Calculated properties

At the r²SCAN+rVV10 on rescaled rev-vdW-DF2 geometries level, diffusion of subsurface F toward the W(100) surface (1.2 F atoms/nm², from its most stable site 2.15 to 4.3 Å deep to that up to 2.15 Å deep) (remark: not checked against measurements) shows an overall energy barrier without zero-point correction of 0.06 eV.

At the DFT-HSE06 level, tungsten at the hafnium position in monoclinic hafnium(IV) oxide (P2_1/c, No. 14) (remark: spin-orbit coupling matters here, and is left out; less sure for a partly filled d or f shell; the host's gap may be too narrow) shows a charge-state transition level (-/3-) referenced to the VBM of 5.40 eV and a charge-state transition level (-/3-) under the CBM of 0.32 eV.

At the r²SCAN ΔSCF on r²SCAN+rVV10 geometries level, a surface Al atom (bonded to 3 N, and to F of the adsorbate; 0.1 Å below the adsorbate-free surface's top heavy atom) beside intact adsorbed octafluorocyclobutane on bare AlN(10-10) surface (coverage 1.08 per nm²) (remark: its lab check passed, but had no case like this; its calibration, in a metal, may not carry over) shows a binding energy E_b of the aluminum 2p3/2 level with respect to the vacuum level of the surface without adsorbates (calibrated to one measured line) of 78.44 eV.

At the DFT-r2SCAN level, cobalt monoaluminide (Pm-3m, No. 221) (in compression along [111], other stresses relaxed) (remark: past the first instability in r2SCAN) shows a dilatation ΔV/V_0 at an applied compressive strain of 30% of -19.5 %.

According to DD-PBE0, Cl_O in amorphous In-Ga-Zn-O (In:Ga:Zn = 10:1:1) (at an O site originally bonded to In at 2.01 Å, In at 2.12 Å, In at 2.14 Å) (remark: a learned potential made the glass; not checked against measurements; one site in one model; includes a lasting rearrangement of the glass) has an O vacancy filling energy relative to ½Cl2 (q = 0 empty, q = +1 filled, E_F at the CBM, negative if exothermic) of -1.43 eV and an O vacancy filling energy relative to ½Cl2 (q = +2 empty, q = +1 filled, E_F at the CBM, negative if exothermic) of -2.32 eV.

According to r²SCAN on r²SCAN+rVV10 geometries, reacted Cl2 (split into Cl (on O) and Cl (on Ga)) on clean (010) surface of β-Ga2O3 (coverage 0.73 per nm²) (remark: the surface is metastable, as it has a lower form; other products may be lower) has an adsorbate-induced VL shift vs. the surface before adsorption of -0.25 eV.

At the LAK ΔSCF on r²SCAN geometries level, an O atom (of a hydroxyl; neighbours Ga at 1.91 Å (which has 5 O), Ga at 2.07 Å (5 O), In at 2.31 Å (6 O); H at 1.003 Å; 1.0 Å from the defect) at interstitial H (charge +1; as a hydroxyl; nearest metals Ga at 2.3 Å, Ga at 2.5 Å, Ga at 2.6 Å, In at 2.8 Å and In at 2.9 Å) in amorphous indium-gallium oxide (1:2 In:Ga) (remark: a learned potential made the glass; without the cell's charged background, about 0.2 eV higher per unit of positive charge) shows an O 1s binding energy relative to the average for oxygen in the defect-free film of 1.74 eV.

At the HSE06 on r²SCAN geometries level, a Zn atom (bonded to 4 O; 3.95 Å from the defect) at interstitial H (charge -1; as a hydroxyl; nearest metals Zn at 2.5 Å, Zn at 2.6 Å, Zn at 2.7 Å, Zn at 2.8 Å and Zn at 2.9 Å) in amorphous gallium-zinc oxide (1:5 Ga:Zn) (remark: such values missed their lab check; a learned potential made the glass; metals trap two of the electrons, and in HSE06 such forms are almost never as stable as charge +1; includes a lasting rearrangement of the glass) shows a C_Q(⁶⁷Zn) of 14.1 MHz.

According to rev-vdW-DF2, an ordered monolayer of the alkyne C12H5F17 (R-C≡CH → RCC* + ½ H2, R = 1H,1H,2H,2H-perfluorodecyl) on bare Au(111) substrate (remark: not checked against measurements; without the herringbone reconstruction; a small difference, which magnifies errors) has an incremental reaction energy per added molecule (2.29 → 2.75 nm⁻², negative if exothermic) of -0.6 eV and an incremental reaction energy per added molecule (2.75 → 3.43 nm⁻², negative if exothermic) of -0.7 eV.

According to r²SCAN+rVV10//rev-vdW-DF2, the reaction Al(CH3)3* → Al(CH3)2* + CH3* on Al-terminated θ-CuAl2(001) precovered with 1.1 iPr-amd per nm² (1.83 nm² cell, iPr-amd: N,N'-diisopropylacetamidinate) (remark: this method puts whole depositions too far uphill) has a surface reaction energy ΔE, each adsorbate in its own cell of 0.00 eV.

At the harmonic transition-state theory on r²SCAN+rVV10//rev-vdW-DF2 level, the surface reaction HCOOH(ads) → HCO(ads) + OH(ads) on C2H5-covered Ru(10-15) (5.9 C2H5 per nm²) (1.35 nm² cell) (remark: the same calculation in rev-vdW-DF2 missed its lab check on clean surfaces' barriers; the layer rearranges into a higher form than its reference, and a lower one may exist; the layer rearranges into a lower form than its reference; the layer has a lower arrangement that the search missed; the barrier may be too high, as the path starts above the reactants' lowest state; the search may have missed a lower arrangement of the layer) shows a log10(k_rev/s⁻¹) at 300 °C, per site at unit coverages of -0.8.

At the harmonic transition-state theory on optB88-vdW//rev-vdW-DF2 level, the NbCl5* → NbCl4* + Cl* step on Si-terminated NbSi2(10-12) at a N(CH3)2 precoverage of 3.3 nm⁻² (1.53 nm² cell) (remark: the same calculation in rev-vdW-DF2 missed its lab check on clean surfaces' barriers; the saddle has no imaginary mode on a rigid slab; the surface itself rearranges; the layer rearranges into a higher form than its reference, and a lower one may exist; the search may have missed a lower arrangement of the layer; may be too fast, as any rise to the separated fragments isn't counted) shows a log10 of the reactive sticking coefficient at 300 °C, neglecting site blocking by the layer of 0.0.

At the DFT-PBEsol level, the band of the symmetric N-C stretch of CH3 bonded to N (mixed with the rock of CH3 bonded to N; Si-N stretch of N bonded to two C and Si; the higher in wavenumber of 2 such; one mode per cell) at the reacting site after the step Hf-O-H* + SiH(NMe2)3 → Hf-O-SiH(NMe2)2* + HNMe2 (earlier: HfCl4 binds at O-H and loses Cl as HCl, then H2O replaces the grafted group's Cl with OH, releasing HCl (three times)) on α-cristobalite SiO2(101) surface with 4.9 single silanol groups per nm² (1.6 nm² cell) (remark: not checked against measurements; the product may have lower forms; rough, from few k-points) shows an in-plane IR intensity per cell (x + y) of 260 km/mol.

According to DFT-HSE06, polar orthorhombic (Pca21) Hf0.5Zr0.5O2 with Al on 6.25% of the cation sites and Cl on 3.12% of the anion sites (stress-free, one quasi-random Hf15Zr15Al2O62Cl2 cell) (remark: not checked against measurements) has an a of 5.332 Å, a unit-cell parameter b of 5.046 Å and a lattice constant c of 5.091 Å.

According to RPBE on r²SCAN geometries, zinc at the carbon position in Ti2CN (I4_1/amd, No. 141) (an ordered alloy) (remark: not checked against measurements) has a heat of solution of zinc (references: bulk Zn, diamond-phase carbon) of 4.67 eV.

At the RPBE level, Zn diffusion along the Σ3 (111)[1-10] symmetric tilt grain boundary in fcc Cu (remark: the same calculation in r2SCAN missed its lab check) shows a ΔE_sub of Zn relative to the most stable Zn state there of 0.00 eV and a relative stability of the Zn_Cu–V_Cu pair (energy above the most stable Zn state there) of 0.94 eV.

At the r²SCAN+rVV10//rev-vdW-DF2 level, the reaction CH3CH2I* → C2H5* + I* on Mo(110) precovered with 8.9 Cl per nm² (1.12 nm² cell) (remark: not checked against measurements; the layer rearranges into a higher form than its reference, and a lower one may exist) shows a surface reaction energy ΔE, each adsorbate in its own cell of 0.17 eV.

At the rev-vdW-DF2 level, a single Rh-for-Si substitution in the surface plane of Ti5Si3(0001) with mixed Si/Ti termination (remark: this method missed its lab check on pure metals) shows an energy to replace one silicon atom with rhodium using the elemental solids as reservoirs of 0.64 eV and an E_seg (vs. equivalent site 5.1 Å deep, negative when this site is preferred) of -0.47 eV.

According to ωB97M-V//ωB97X-D3(BJ), the gas-phase protolysis Ta((CH3)3CN)(N(CH3)2)3 + (CH3)3CNH2 → Ta((CH3)3CNH)((CH3)3CN)(N(CH3)2)2 + HN(CH3)2 (remark: this method missed its lab check on transition metals' reaction enthalpies) has a ΔH_r(T = 298 K) of -3.1 kJ/mol, a Gibbs free energy change for the reaction at 100 °C and 1 bar of -2.0 kJ/mol, a Gibbs free energy change for the reaction at 200 °C and 1 bar of -1.2 kJ/mol, a Gibbs free energy change for the reaction at 300 °C and 1 bar of -0.2 kJ/mol and a Gibbs free energy change for the reaction at 400 °C and 1 bar of 0.8 kJ/mol.

At the LC-ωPBE-D3(BJ)/SMD//B3LYP-D4 level, HF-induced Ga–O bond scission in Ga(OH)2(H2O)-OSi(OH)3 (a cluster representing gallium silicate) in water (3 further explicit waters, etchant at 1 mol/L, a path on which the metal first binds the new group) (remark: this method missed its lab check; includes the metal's uptake of water; the metal may hold too few waters; forms with a further bridge, which can be much lower, were left out) shows a product-complex free energy at 25 °C, referenced to the free reactants of -14.0 kJ/mol.

At the DFT-PBEsol level, the (112) face of titanium(III) nitride (Fm-3m, No. 225) (unreconstructed, vicinal to Ti-ended (111), lowest-energy edge termination in PBEsol at midway chemical potentials, whose least coordinated atom is N with 3 neighbours, with 1.3 more N atoms per period than the crystal and its terraces would have) (remark: not checked against measurements) shows a work function of 3.90 eV. In experiments on TiN (Fm-3m), the work function is 3.75 eV.

At the G0W0@ωB97X-D3(BJ)//ωB97X-D3(BJ) level, gaseous SeHI (name: hydridoiodoselenium) shows an E_B of occupied level 1 (numbered from the HOMO, degenerate levels grouped) of 8.9 eV, an E_B of occupied level 2 (numbered from the HOMO, degenerate levels grouped) of 10.1 eV, an E_B of occupied level 3 (numbered from the HOMO, degenerate levels grouped) of 11.2 eV, an E_B of occupied level 4 (numbered from the HOMO, degenerate levels grouped) of 12.2 eV and an E_B of occupied level 5 (numbered from the HOMO, degenerate levels grouped) of 14.2 eV.

At the HSE06 on r²SCAN geometries level, an H atom (neighbours Zn at 1.63 Å (which has 3 O), Zn at 1.73 Å (3 O); nearest O at 2.48 and 2.64 Å) at an O vacancy holding one H (charge +1; as H on metal; the missing O was bonded to 2 In and 2 Zn; nearest metals Zn at 1.9 Å, Zn at 2.0 Å, In at 2.2 Å, In at 2.4 Å and Ga at 3.3 Å) in amorphous 5:1:3 indium-gallium-zinc oxide (remark: such values missed their lab check, which had only other elements; a learned potential made the glass) shows a ²H QCC (C_Q) of 0.064 MHz and an electric-field-gradient (EFG) asymmetry η of 0.41.

At the DFT-r2SCAN level, a Zn atom (bonded to 5 O; 3.23 Å from the defect) at interstitial H (charge +1; as a hydroxyl; nearest metals Ga at 2.4 Å, Zn at 2.6 Å, Ga at 2.6 Å, Zn at 3.1 Å and Ga at 3.1 Å) in amorphous gallium-zinc oxide (5:1 Ga:Zn) (remark: such values missed their lab check; a learned potential made the glass; includes a lasting rearrangement of the glass) shows a C_Q(⁶⁷Zn) of -16.0 MHz and an electric-field-gradient (EFG) asymmetry η of 0.57.